First-principles data

[r²SCAN on HSE06 geometries] m-zirconia, selenium at the oxygen position (Se_O), defect charge -1, S = 1/2, O position (3 × Zr, d_avg = 2.09 Å), ~C1 point symmetry: N↑ − N↓ summed over all O atoms = 0.28 electrons, N↑ − N↓ summed over all Se atoms = 0.01 electrons, N↑ − N↓ summed over all Zr atoms = 0.72 electrons